Simulation summary

Within LDA, As4SeS in Pc (at 1 GPa) is found to have a DOS near E$_F$ (about ±0.4 eV) of 0.356 states/eV per atom.
A15 trivanadium silicide in Pm-3n, No. 223 (at 12 GPa) was studied in BLYP, where its DOS near E$_F$ (about ±0.2 eV) equals 1.578 states/eV per atom.